Computed values

- GeS2 (I-42d), +2.4% uniaxial strain along [110], other dimensions held: MACE-MPA-0 (machine-learned potential) lowest optical-branch frequency at the BZ center (negative for an imaginary mode) 83.54 cm-1
- Au2Cd3 (R-3m): PET-MAD-S 1.6 (machine-learned potential) (remark: doubtful: it relaxed to a cell whose proportions differ from the given one's by over 8%) lowest optical-branch frequency at the BZ center (negative for an imaginary mode) 33.82 cm-1
- Cs$_{2}$NaScH$_{6}$ (Fm$\bar{3}$m): r²SCAN+D3(BJ) lowest optical-branch frequency at the BZ center (negative for an imaginary mode) 72.55 cm-1, average ε$_{∞}$ 3.316, directionally averaged long-wavelength refractive index 1.821, birefringence (n$_{e}$ − n$_{o}$) 0.000
- ScCoFeGe$_{2}$ (I$\bar{4}$m2), ε$_{biax}$ = -1.5% in the (001) plane: MACE-MPA-0 (machine-learned potential) lowest optical-branch frequency at the BZ center (negative for an imaginary mode) 104.4 cm-1